Calculated properties

With HSE, we obtain for tantalum trisulfide (TaS₃) (space group C2/m) (r2SCAN structure, axes b < c < a) (remark: without dispersion, so weakly bound layers or chains may lie too far apart) an average carrier speed at the Fermi level of 6.74 ×10⁵ m/s.
With r²SCAN, we obtain for tantalum nickel selenide (Ta₂NiSe₇) (space group C2/m) (r2SCAN structure, axes b < a < c) (remark: without dispersion, so weakly bound layers or chains may lie too far apart) an average carrier speed at the Fermi level of 2.80 ×10⁵ m/s.
With LAK, we obtain for tantalum palladium telluride (Ta₄Pd₃Te₁₆) (space group C2/m) (r2SCAN structure, axes b < c < a) (remark: without dispersion, so weakly bound layers or chains may lie too far apart) an average carrier speed at the Fermi level of 3.79 ×10⁵ m/s.